Formula & Symmetry & Case & Functional & Remark & Result \\
\hline
pristine Ru(0001) & - & reaction HfCp(NMe2)3 → C11H22HfN3* + H* (by C-H scission; HfCp(NMe2)3 = (cyclopentadienyl)tris(dimethylamido)hafnium) at a full inhibitor layer of benzenethiol (bound by PhSH → C6H5* + S* + ½ H2; 1.9 per nm²), less one molecule per cell,, 1.57 nm² cell, gas at 10 Pa & transition-state theory on rev-vdW-DF2//r2SCAN+rVV10 & not checked against measurements; with estimated vibrations & Arrhenius activation energy of the reaction from the adsorbed state (250 °C) 0.76 eV; log10 of the rate constant of the reaction from the adsorbed state in s⁻¹ (250 °C) 5.8; log10 of the reverse rate constant in s⁻¹ (250 °C) 6.0; log10 of the reaction probability per collision (250 °C) -0.1 \\
polar o-phase (Pca21) ZrO$_{2}$ (101) film with 8 layers of metal ions and vacuum on both sides & - & polar axis c, at -3% biaxial strain, with 1 × (OH⁻ added on the positive face and H⁺ added on the negative face) per 35 Å² cell & r2SCAN on r2SCAN+rVV10 geometries & not checked against measurements; sensitive to the arrangement of H & vacuum level at the polarization's positive face minus that at its negative face -0.06 eV \\
otherwise clean Si(001)-(2×1) surface & - & reaction GeH3* → GeH2* + H* (decomposition of an adsorbed fragment; the group's H moves to a surface Si atom that is three or more bonds from its site, and its Ge atom bonds to a surface Si atom that is two bonds from its site) at the two atoms of one dimer (Ge-GeH3 and Ge-H), 2.36 nm² cell & r2SCAN+rVV10 & a bare dimer is flat rather than buckled in some state & length of the new H-Si bond in the product 1.49 Å; length of the new Ge-Si bond in the product 2.46 Å \\
single Rh atom on freestanding 1T-HfS$_{2}$ monolayer with one S vacancy in the top S layer & - & where it lands from above & r2SCAN+rVV10 & this method missed its lab check & height above the sheet's mid-plane 1.52 Å \\
bare Mo(110) surface versus a methylated amorphous SiO$_{2}$ surface used to model SiOCH, with 2.8 Si-CH$_{3}$ and 1.4 OH per nm² & - & initial uptake of bis(ethylcyclopentadienyl)ruthenium after the inhibitor (dimethylamino)trimethylsilane (100 Pa; a full layer wherever it stays), precursor at 10 Pa & transition-state theory on r2SCAN+rVV10 (no better than guessing on published processes) & this method missed its lab check on sticking probabilities; first steps on ideal surfaces, not a film's selectivity; one patch of a glass that a learned potential made; the slab may have a lower form; this approach missed its lab check on selectivity; uptake on Mo(110) may be too high & log10 of the uptake rate on Mo(110) over that on SiOCH (150 °C) 19.6; log10 of the uptake rate on Mo(110) over that on SiOCH (250 °C) 14.7; log10 of the uptake rate on Mo(110) over that on SiOCH (350 °C) 11.7 \\
interfacial C in the Mo(110)/Si$_{3}$N$_{4}$(0001) coincidence interface (beta polymorph of Si$_{3}$N$_{4}$) & - & one solute atom per 1.05 nm², matched at 15:2 surface cells, rotated by 19.5°, Si3N4 strained by 3.6% and 1.5% & GGA-PBEsol & the same calculation in r2SCAN missed its lab check; an idealized interface, with no sites tried inside the Si3N4; the fracture surfaces are metastable & Rice-Wang change in the work of separation per solute atom (negative if embrittling) (solute on the Mo fracture surface) 0.12 eV \\
gaseous PCl2(NEt2) & - & name: dichloro(diethylamino)phosphine & ωB97M-V//ωB97X-D3(BJ) & the ion is at best metastable & change in the cation's energy on relaxing from the neutral's geometry -0.66 eV \\
bare amorphous InGaZnO4 & - & etch step CF4(g) → CF3 (on 1 O) + F (on 1 Ga and 1 Zn) (CF4 breaking its C-F bond), 1.16 nm² cell & r2SCAN+rVV10 & one patch of a glass that a learned potential made & zero-point correction to the activation barrier (from the adsorbed state) -0.05 eV; zero-point correction to the transition-state energy (relative to the separated reactants) -0.03 eV; zero-point correction to the adsorption energy before reaction 0.02 eV; zero-point correction to the reaction energy (from the separated reactants to the product) 0.02 eV \\
OSG network (SiCOH) of composition Si$_{27}$C$_{18}$O$_{45}$H$_{54}$ with 1.5 silicon atoms per CH3 group & - & one Ne atom, at one cell's bottleneck, centred 1.65 Å from the nearest atom of the undisturbed glass, closest contact Ne to H 2.28 Å & transition-state theory on r2SCAN+rVV10 & not checked against measurements; the glass is a bond-switching model; the top is approximate, as no saddle converged; uncertain by an order of magnitude or more; a real film may be far more permeable & log10 of the permeability in mol/(m s Pa) (that cell's, dilute gas, 25 °C) -13.6; log10 of the permeability in mol/(m s Pa) (that cell's, dilute gas, 200 °C) -13.4; log10 of the permeability in mol/(m s Pa) (that cell's, dilute gas, 400 °C) -13.2 \\
zinc-blende AlP & F-43m & F on P's site, charge +2, F relaxed off the site, no free-carrier scattering, 1e20 defects/cm³ & PBEsol (partly with r2SCAN force constants) + T-matrix and Boltzmann transport & the same calculation in r2SCAN missed its lab check on dopants that give free carriers; the defect's scattering is probably a little low & lattice thermal conductivity at 200 K 48.5 W/(m K); lattice thermal conductivity at 400 K 27.7 W/(m K); lattice thermal conductivity at 600 K 20.1 W/(m K) \\
CoCl$_{2}$(10$\bar{1}$4) slab & - & reaction Co* + DME(g) → Co(DME)* (DME = 1,2-dimethoxyethane) at a top Co atom (originally bonded to 5 Cl), 1.49 nm² cell & rev-vdW-DF2//r2SCAN+rVV10 & not checked against measurements & reaction energy of the ligand's uptake -0.83 eV \\
alpha-Al2O3 & R-3c & Si on Al's site next to interstitial H, in its lowest form at each charge & DD-r2SCAN & the pair may not be bound; not checked against measurements & relaxation volume (charge +2, Fermi level at the valence band top) 1.2 Å³; relaxation volume (charge +2, Fermi level at the conduction band bottom) 17.3 Å³; slope of the formation energy with tensile biaxial strain in the (001) plane (charge +2, Fermi level at the valence band top) 158 meV/%; slope of the formation energy with tensile strain under uniaxial stress along [100] (charge +2, Fermi level at the valence band top, minimum over orientations) 26 meV/%; slope of the formation energy with tensile strain under uniaxial stress along [100] (charge +2, Fermi level at the valence band top, maximum over orientations) 75 meV/% \\